Calculated properties

Q: What does r2SCAN give for Tb₂Cr₂C₃ in C2/m?
A: The elastic tensor component C44 is 53.5 GPa, the elastic tensor component C55 is 88.8 GPa, the elastic tensor component C66 is 95.5 GPa, the elastic tensor component C15 is -32.3 GPa, the elastic tensor component C25 is 12.0 GPa and the elastic tensor component C35 is 29.0 GPa.